Calculated properties

compound & case & method & remark & ε(+1/0) − E_VBM, 4H-SiC [eV] \\
\hline
C_i near the SiO2/4H-SiC interface on the polar c-plane faces & 0.9 Å deep in a-SiO2 on C-face 4H-SiC (000-1), interface 2, bonded to 2 O and 1 Si in charge state +1, to 2 O and 2 Si in charge state -2 & DFT-r2SCAN & one site in one model; one charge is only metastable; includes a wider rearrangement of the stack; the defect moves or rebonds away from this site; the same calculation in HSE06 missed its lab check & -0.59 \\